Simulation summary

Q: What does a mean-field microkinetic model on RPBE//rev-vdW-DF2 (worse than guessing on published processes) give for thermal ALD, film: Al₃Sc, starting surface: Al₃Sc(111), mixed Al/Sc termination, pulse sequence: ScI₃, Al(CH₃)₃ (doses: 10 Pa for 2 s then 100 Pa for 10 s, with 5 s purges) (remark: this model missed its lab check; saturation is unsure, as dense layers rebuild the surface; the cycles deposit an excess of the co-reactant's metal, with solid C favoured)?
A: The net growth per cycle (GPC) of Sc at 400 °C is 0.011 atoms/nm².

Task: estimate the result of a mean-field microkinetic model on optB88-vdW//rev-vdW-DF2 (worse than guessing on published processes) for thermal ALD of ScSi on Sc/Si-terminated ScSi(010) (axes c < a < b) from Sc(N(CH3)2)3, then Si3H8 (doses: 10 Pa for 2 s then 100 Pa for 10 s, with 5 s purges) (remark: this model missed its lab check; the model has no silicide that is richer in Si; growth from the precursor alone may be false; the model has no sink for the precursor's carbon, so any that stays limits growth; saturation is unsure, as dense layers rebuild the surface; no growth of ScSi, with solid C favoured; that may be false, as this functional puts deposition too far uphill).
Answer: net growth per cycle (GPC) of Sc at 300 °C 0.00 atoms/nm²